Calculated properties

Calculations on a Zn atom (neighbours O at 1.91, 1.94, 2.07 and 2.11 Å; nearest metal Zn at 2.84 Å; 5.12 Å from the defect) at an O vacancy holding two H (charge +1; as H2; the missing O was bonded to 1 In, 1 Ga and 1 Zn; nearest metals In at 2.1 Å, Zn at 2.4 Å, Zn at 2.9 Å, Ga at 3.0 Å and Ga at 3.2 Å) in amorphous InGaZnO4 (cooled at 3 K/ps) with HSE06 on r2SCAN geometries (remark: not checked against measurements; a learned potential made the glass; it may ionize in a larger cell; the isotropic part lacks core polarization; this form is never the stable one in HSE06) yield an isotropic ⁶⁷Zn hyperfine coupling constant of 38.2 MHz, a smallest-magnitude principal component of the zinc-67 hyperfine interaction of 37.5 MHz, a principal ⁶⁷Zn hyperfine coupling constant of intermediate magnitude of 37.5 MHz and a largest-magnitude principal value of the ⁶⁷Zn hyperfine tensor of 39.6 MHz.
Calculations on a Zn atom (neighbours O at 1.90, 1.92 and 1.96 Å; H at 1.89 Å; nearest metal Ga at 2.95 Å; 1.89 Å from the defect) at an O vacancy holding one H (charge 0; as H on metal; the missing O was bonded to 2 In, 1 Ga and 1 Zn; nearest metals In at 1.9 Å, Zn at 2.0 Å, Ga at 2.6 Å, In at 2.6 Å and Zn at 3.0 Å) in amorphous In-Ga-Zn oxide (In:Ga:Zn = 1:3:6) with r2SCAN meta-GGA (remark: not checked against measurements; a learned potential made the glass; the isotropic part lacks core polarization; this form is never the stable one in HSE06) yield an isotropic ⁶⁷Zn hyperfine coupling constant of 9.9 MHz, a smallest-magnitude principal component of the zinc-67 hyperfine interaction of 8.8 MHz, a principal ⁶⁷Zn hyperfine coupling constant of intermediate magnitude of 9.4 MHz and a largest-magnitude principal value of the ⁶⁷Zn hyperfine tensor of 11.7 MHz.
Calculations on a Zn atom (neighbours O at 1.94, 1.94 and 2.02 Å; nearest metal Zn at 2.72 Å; 1.81 Å from the defect) with the most spin in its sphere at an O vacancy (charge +1; the missing O was bonded to 4 Zn; nearest metals Zn at 1.8 Å, Zn at 2.0 Å, Zn at 2.2 Å, Zn at 2.7 Å and Zn at 3.6 Å) in Ga-Zn-O in the amorphous phase (Ga:Zn at. ratio 1:5) with r2SCAN meta-GGA (remark: not checked against measurements; a learned potential made the glass; the isotropic part lacks core polarization; this form is never the stable one in HSE06) yield an isotropic ⁶⁷Zn hyperfine coupling constant of 211 MHz, a smallest-magnitude principal component of the zinc-67 hyperfine interaction of 199 MHz, a principal ⁶⁷Zn hyperfine coupling constant of intermediate magnitude of 203 MHz and a largest-magnitude principal value of the ⁶⁷Zn hyperfine tensor of 230 MHz.
Calculations on a Zn atom (neighbours O at 1.96, 1.97, 1.98 and 2.11 Å; H at 1.74 Å; nearest metal Zn at 2.90 Å; 1.74 Å from the defect) at interstitial H (charge 0; as H on metal; nearest metals Zn at 1.7 Å, In at 2.5 Å, Zn at 3.1 Å, In at 3.1 Å and In at 3.3 Å) in amorphous In-Ga-Zn-O (In:Ga:Zn = 5:1:6) with HSE06 on r2SCAN geometries (remark: a learned potential made the glass; the structure isn't a minimum in HSE06; the isotropic part lacks core polarization; this form is never the stable one in HSE06) yield an isotropic ⁶⁷Zn hyperfine coupling constant of -81.0 MHz, a smallest-magnitude principal component of the zinc-67 hyperfine interaction of -71.0 MHz, a principal ⁶⁷Zn hyperfine coupling constant of intermediate magnitude of -74.0 MHz and a largest-magnitude principal value of the ⁶⁷Zn hyperfine tensor of -96.0 MHz.
With HSE06 on r2SCAN geometries, we obtain for a Zn atom (neighbours O at 1.96, 1.97, 1.99 and 2.06 Å; nearest metal Zn at 3.03 Å; 4.07 Å from the defect) at an O vacancy (charge +1; the missing O was bonded to 1 In, 1 Ga and 1 Zn; nearest metals In at 1.9 Å, Zn at 2.2 Å, Ga at 2.8 Å, Zn at 3.1 Å and Zn at 3.3 Å) in amorphous In-Ga-Zn-O (In:Ga:Zn = 1:1:4) (remark: not checked against measurements; a learned potential made the glass; it may ionize in a larger cell; the isotropic part lacks core polarization; this form is never the stable one in HSE06) an isotropic ⁶⁷Zn hyperfine coupling constant of 20.4 MHz, a smallest-magnitude principal component of the zinc-67 hyperfine interaction of 19.9 MHz, a principal ⁶⁷Zn hyperfine coupling constant of intermediate magnitude of 20.0 MHz and a largest-magnitude principal value of the ⁶⁷Zn hyperfine tensor of 21.2 MHz.
Calculations on a Zn atom (neighbours O at 1.99, 2.03, 2.05, 2.12 and 2.21 Å; nearest metal Ga at 2.97 Å; 4.72 Å from the defect) at an O vacancy (charge +1; the missing O was bonded to 2 Ga and 1 Zn; nearest metals Ga at 1.7 Å, Ga at 2.9 Å, Zn at 3.0 Å, Ga at 3.0 Å and Ga at 3.7 Å) in amorphous Ga-Zn oxide (Ga:Zn = 1:1) with LAK on r2SCAN geometries (remark: not checked against measurements; a learned potential made the glass; the isotropic part lacks core polarization; this form is never the stable one in HSE06) yield an isotropic ⁶⁷Zn hyperfine coupling constant of 14.6 MHz, a smallest-magnitude principal component of the zinc-67 hyperfine interaction of 14.1 MHz, a principal ⁶⁷Zn hyperfine coupling constant of intermediate magnitude of 14.4 MHz and a largest-magnitude principal value of the ⁶⁷Zn hyperfine tensor of 15.4 MHz.
Calculations on a Zn atom (neighbours O at 1.92, 1.97, 1.99 and 2.14 Å; nearest metal Ga at 3.00 Å; 4.4 Å from the defect) at an O vacancy (charge +1; the missing O was bonded to 4 Zn; nearest metals Zn at 1.7 Å, Zn at 1.7 Å, Zn at 2.2 Å, Zn at 3.2 Å and Zn at 3.3 Å) in amorphous Ga-Zn oxide (Ga:Zn = 1:2) with LAK on r2SCAN geometries (remark: not checked against measurements; a learned potential made the glass; the structure isn't a minimum in HSE06; the isotropic part lacks core polarization; this form is never the stable one in HSE06) yield an isotropic ⁶⁷Zn hyperfine coupling constant of 10.3 MHz, a smallest-magnitude principal component of the zinc-67 hyperfine interaction of 9.3 MHz, a principal ⁶⁷Zn hyperfine coupling constant of intermediate magnitude of 9.5 MHz and a largest-magnitude principal value of the ⁶⁷Zn hyperfine tensor of 12.0 MHz.
With HSE06 on r2SCAN geometries, we obtain for a Zn atom (neighbours O at 1.86, 1.89 and 1.91 Å; nearest metal Zn at 2.89 Å; 1.98 Å from the defect) at an O vacancy (charge +1; the missing O was bonded to 2 Ga and 2 Zn; nearest metals Ga at 1.8 Å, Zn at 2.0 Å, Zn at 2.2 Å, Ga at 2.3 Å and Ga at 3.2 Å) in Ga-Zn-O in the amorphous phase (Ga:Zn at. ratio 5:1) (remark: not checked against measurements; a learned potential made the glass; the isotropic part lacks core polarization; this form is never the stable one in HSE06) an isotropic ⁶⁷Zn hyperfine coupling constant of 19.7 MHz, a smallest-magnitude principal component of the zinc-67 hyperfine interaction of 13.5 MHz, a principal ⁶⁷Zn hyperfine coupling constant of intermediate magnitude of 16.1 MHz and a largest-magnitude principal value of the ⁶⁷Zn hyperfine tensor of 29.4 MHz.
Calculations on a Zn atom (neighbours O at 1.92, 1.95, 2.06 and 2.07 Å; H at 1.90 Å; nearest metal Zn at 3.04 Å; 1.9 Å from the defect) at interstitial H (charge 0; as H on metal; nearest metals Zn at 1.8 Å, Zn at 1.9 Å, In at 2.0 Å, Zn at 2.4 Å and Ga at 3.2 Å) in amorphous In-Ga-Zn oxide (In:Ga:Zn = 2:1:1) with r2SCAN meta-GGA (remark: a learned potential made the glass; the isotropic part lacks core polarization; this form is never the stable one in HSE06) yield an isotropic ⁶⁷Zn hyperfine coupling constant of -16.8 MHz, a smallest-magnitude principal component of the zinc-67 hyperfine interaction of -9.6 MHz, a principal ⁶⁷Zn hyperfine coupling constant of intermediate magnitude of -16.6 MHz and a largest-magnitude principal value of the ⁶⁷Zn hyperfine tensor of -24.2 MHz.
Calculations on a Zn atom (neighbours O at 1.90, 1.96 and 1.97 Å; nearest metal Zn at 2.73 Å; 3.1 Å from the defect) at an O vacancy holding one H (charge 0; as H on metal; the missing O was bonded to 2 In and 2 Zn; nearest metals Zn at 2.0 Å, In at 2.1 Å, In at 2.4 Å, Zn at 3.0 Å and Zn at 3.1 Å) in In-Zn-O in the amorphous phase (In:Zn at. ratio 1:3) with HSE06 on r2SCAN geometries (remark: not checked against measurements; a learned potential made the glass; the isotropic part lacks core polarization; this form is never the stable one in HSE06) yield an isotropic ⁶⁷Zn hyperfine coupling constant of 31.4 MHz, a smallest-magnitude principal component of the zinc-67 hyperfine interaction of 21.2 MHz, a principal ⁶⁷Zn hyperfine coupling constant of intermediate magnitude of 27.4 MHz and a largest-magnitude principal value of the ⁶⁷Zn hyperfine tensor of 45.8 MHz.
With HSE06 on r2SCAN geometries, we obtain for a Zn atom (neighbours O at 1.99, 2.01, 2.03 and 2.10 Å; H at 1.86 Å; nearest metal Ga at 2.81 Å; 1.86 Å from the defect) at interstitial H (charge 0; as H on metal; nearest metals Zn at 1.9 Å, Zn at 1.9 Å, In at 2.8 Å, In at 3.0 Å and Ga at 3.2 Å) in amorphous In-Ga-Zn-O (In:Ga:Zn = 2:3:1) (remark: a learned potential made the glass; the isotropic part lacks core polarization; this form is never the stable one in HSE06) an isotropic ⁶⁷Zn hyperfine coupling constant of -28.8 MHz, a smallest-magnitude principal component of the zinc-67 hyperfine interaction of -16.0 MHz, a principal ⁶⁷Zn hyperfine coupling constant of intermediate magnitude of -28.8 MHz and a largest-magnitude principal value of the ⁶⁷Zn hyperfine tensor of -41.6 MHz.
Calculations on a Zn atom (neighbours O at 1.88, 1.93 and 2.26 Å; H at 1.67 and 1.69 Å; nearest metal Ga at 2.78 Å; 1.67 Å from the defect) at an O vacancy holding two H (charge +1; as two H on metals; the missing O was bonded to 1 In and 3 Zn; nearest metals Zn at 1.8 Å, Zn at 2.1 Å, In at 2.1 Å, Zn at 2.6 Å and Zn at 3.5 Å) in amorphous In-Ga-Zn-O (In:Ga:Zn = 1:1:2) with HSE06 on r2SCAN geometries (remark: a learned potential made the glass; the isotropic part lacks core polarization; this form is never the stable one in HSE06) yield an isotropic ⁶⁷Zn hyperfine coupling constant of -74.2 MHz, a smallest-magnitude principal component of the zinc-67 hyperfine interaction of -61.4 MHz, a principal ⁶⁷Zn hyperfine coupling constant of intermediate magnitude of -67.7 MHz and a largest-magnitude principal value of the ⁶⁷Zn hyperfine tensor of -93.5 MHz.
With HSE06 on r2SCAN geometries, we obtain for a Zn atom (neighbours O at 1.96, 2.00, 2.00 and 2.02 Å; H at 1.76 Å; nearest metal Zn at 2.88 Å; 1.76 Å from the defect) at an O vacancy holding two H (charge +1; as two H on metals; the missing O was bonded to 2 In and 2 Zn; nearest metals Zn at 1.9 Å, In at 2.1 Å, In at 2.3 Å, Zn at 3.0 Å and Zn at 3.4 Å) in In-Zn-O in the amorphous phase (In:Zn at. ratio 1:2) (remark: a learned potential made the glass; the isotropic part lacks core polarization; this form is never the stable one in HSE06) an isotropic ⁶⁷Zn hyperfine coupling constant of -37.4 MHz, a smallest-magnitude principal component of the zinc-67 hyperfine interaction of -20.9 MHz, a principal ⁶⁷Zn hyperfine coupling constant of intermediate magnitude of -40.6 MHz and a largest-magnitude principal value of the ⁶⁷Zn hyperfine tensor of -50.6 MHz.
Calculations on a Zn atom (neighbours O at 1.83, 1.89 and 2.00 Å; H at 1.69 Å; nearest metal Zn at 2.65 Å; 1.69 Å from the defect) at an O vacancy holding two H (charge +1; as two H on metals; the missing O was bonded to 2 In, 1 Ga and 1 Zn; nearest metals In at 2.1 Å, In at 2.1 Å, Ga at 2.3 Å, Zn at 2.8 Å and Ga at 3.3 Å) in amorphous In-Ga-Zn oxide (In:Ga:Zn = 3:1:2) with HSE06 on r2SCAN geometries (remark: a learned potential made the glass; the isotropic part lacks core polarization; this form is never the stable one in HSE06) yield an isotropic ⁶⁷Zn hyperfine coupling constant of -68.7 MHz, a smallest-magnitude principal component of the zinc-67 hyperfine interaction of -48.1 MHz, a principal ⁶⁷Zn hyperfine coupling constant of intermediate magnitude of -68.6 MHz and a largest-magnitude principal value of the ⁶⁷Zn hyperfine tensor of -89.2 MHz.
With HSE06 on r2SCAN geometries, we obtain for a Zn atom (neighbours O at 1.89, 2.00, 2.01 and 2.02 Å; nearest metal Zn at 2.82 Å; 2.85 Å from the defect) at interstitial H (charge 0; as H on metal; nearest metals Zn at 1.7 Å, Zn at 1.7 Å, Zn at 2.5 Å, Zn at 2.9 Å and Zn at 3.0 Å) in amorphous In-Zn oxide (In:Zn = 1:5) (remark: a learned potential made the glass; the structure isn't a minimum in HSE06; the isotropic part lacks core polarization; this form is never the stable one in HSE06) an isotropic ⁶⁷Zn hyperfine coupling constant of -7.3 MHz, a smallest-magnitude principal component of the zinc-67 hyperfine interaction of -7.0 MHz, a principal ⁶⁷Zn hyperfine coupling constant of intermediate magnitude of -7.3 MHz and a largest-magnitude principal value of the ⁶⁷Zn hyperfine tensor of -7.7 MHz.
Calculations on a Zn atom (neighbours O at 1.89, 1.90 and 1.97 Å; nearest metal Ga at 2.89 Å; 2.1 Å from the defect) at an O vacancy (charge +1; the missing O was bonded to 1 In, 1 Ga and 1 Zn; nearest metals Ga at 1.9 Å, Zn at 2.1 Å, Zn at 2.6 Å, In at 3.0 Å and Ga at 3.7 Å) in amorphous In-Ga-Zn-O (In:Ga:Zn = 2:1:2) with r2SCAN meta-GGA (remark: not checked against measurements; a learned potential made the glass; the isotropic part lacks core polarization; this form is never the stable one in HSE06) yield an isotropic ⁶⁷Zn hyperfine coupling constant of 102 MHz, a smallest-magnitude principal component of the zinc-67 hyperfine interaction of 91.0 MHz, a principal ⁶⁷Zn hyperfine coupling constant of intermediate magnitude of 95.0 MHz and a largest-magnitude principal value of the ⁶⁷Zn hyperfine tensor of 120 MHz.
Calculations on a Zn atom (neighbours O at 1.95, 1.95, 1.96 and 1.97 Å; H at 1.94 Å; nearest metal Ga at 3.07 Å; 1.94 Å from the defect) at interstitial H (charge 0; as H on metal; nearest metals Zn at 1.9 Å, Ga at 2.7 Å, Ga at 3.0 Å, Ga at 3.2 Å and Zn at 3.4 Å) in amorphous In-Ga-Zn oxide (In:Ga:Zn = 1:2:1) with r2SCAN meta-GGA (remark: a learned potential made the glass; the structure isn't a minimum in HSE06; the isotropic part lacks core polarization; this form is never the stable one in HSE06) yield an isotropic ⁶⁷Zn hyperfine coupling constant of -40.6 MHz, a smallest-magnitude principal component of the zinc-67 hyperfine interaction of -30.4 MHz, a principal ⁶⁷Zn hyperfine coupling constant of intermediate magnitude of -42.2 MHz and a largest-magnitude principal value of the ⁶⁷Zn hyperfine tensor of -49.4 MHz.
Calculations on a Zn atom (neighbours O at 1.91, 1.98, 2.02 and 2.09 Å; H at 1.83 Å; nearest metal Zn at 2.87 Å; 1.83 Å from the defect) at interstitial H (charge 0; as H on metal; nearest metals Zn at 1.8 Å, Zn at 1.9 Å, Zn at 2.6 Å, Ga at 2.6 Å and Zn at 3.0 Å) in amorphous In-Ga-Zn-O (In:Ga:Zn = 2:1:3) with HSE06 on r2SCAN geometries (remark: a learned potential made the glass; the structure isn't a minimum in HSE06; the isotropic part lacks core polarization; this form is never the stable one in HSE06) yield an isotropic ⁶⁷Zn hyperfine coupling constant of -22.2 MHz, a smallest-magnitude principal component of the zinc-67 hyperfine interaction of -8.7 MHz, a principal ⁶⁷Zn hyperfine coupling constant of intermediate magnitude of -26.2 MHz and a largest-magnitude principal value of the ⁶⁷Zn hyperfine tensor of -31.8 MHz.
Calculations on a Zn atom (neighbours O at 1.98, 2.00, 2.01, 2.08 and 2.47 Å; H at 1.70 Å; nearest metal Zn at 2.89 Å; 1.7 Å from the defect) at interstitial H (charge 0; as H on metal; nearest metals Zn at 1.7 Å, In at 2.1 Å, In at 2.4 Å, In at 3.0 Å and In at 3.3 Å) in In-Zn-O in the amorphous phase (In:Zn at. ratio 1:1) with HSE06 on r2SCAN geometries (remark: a learned potential made the glass; the structure isn't a minimum in HSE06; the isotropic part lacks core polarization; this form is never the stable one in HSE06) yield an isotropic ⁶⁷Zn hyperfine coupling constant of -72.1 MHz, a smallest-magnitude principal component of the zinc-67 hyperfine interaction of -56.6 MHz, a principal ⁶⁷Zn hyperfine coupling constant of intermediate magnitude of -67.2 MHz and a largest-magnitude principal value of the ⁶⁷Zn hyperfine tensor of -92.4 MHz.
Calculations on a Zn atom (neighbours O at 1.88, 1.98, 1.98 and 2.05 Å; H at 1.75 Å; nearest metal In at 2.91 Å; 1.75 Å from the defect) at interstitial H (charge 0; as H on metal; nearest metals Zn at 1.7 Å, In at 2.1 Å, In at 3.0 Å, In at 3.1 Å and In at 3.2 Å) in amorphous In-Zn oxide (In:Zn = 5:1) with r2SCAN meta-GGA (remark: a learned potential made the glass; the structure isn't a minimum in HSE06; the isotropic part lacks core polarization; this form is never the stable one in HSE06) yield an isotropic ⁶⁷Zn hyperfine coupling constant of -72.4 MHz, a smallest-magnitude principal component of the zinc-67 hyperfine interaction of -58.5 MHz, a principal ⁶⁷Zn hyperfine coupling constant of intermediate magnitude of -65.1 MHz and a largest-magnitude principal value of the ⁶⁷Zn hyperfine tensor of -93.6 MHz.